{"formula": "VAu3 intermetallic", "sg": "I4/mmm", "xc": "MACE-MPA-0 (machine-learned potential)", "remark": "not the ground state", "bulk modulus [GPa]": 137}
{"formula": "niobium sulfide (NbS)", "sg": "P4/nmm", "xc": "DFT-r2SCAN", "bulk modulus [GPa]": 116}